First-principles data

monoclinic ZrO2 [P21/c], N on O's site next to a vacancy of O, charge 0, spin 1/2, on the O site with 4 Zr at a mean 2.21 Å and the O site with 3 Zr at a mean 2.09 Å, about C1 symmetry, nucleus: Zr with 6 O at 2.04 to 2.27 Å, with the most spin by DFT-HSE06 (remark: hardly checked against measurements for such a metal; the orbital term is left out, and may be large; the isotropic part lacks core polarization) => Zr-91 spin-dipolar hyperfine constant A_dip (A∥ = A_iso + 2A_dip) -14.4 MHz
ordered Hf0.5Zr0.5O2 [Pc], Ga at the Hf position (Ga_Hf), polar orthorhombic phase, Hf and Zr in alternate (001) planes, charge -2, spin 1/2, about C1 symmetry, nucleus: Zr with 7 O at 2.01 to 2.29 Å, 3.46 Å from the atom with the most spin by DD-PBE0 on HSE06 geometries (remark: this charge is never the stable one; the isotropic part lacks core polarization) => Zr-91 spin-dipolar hyperfine constant A_dip (A∥ = A_iso + 2A_dip) -0.63 MHz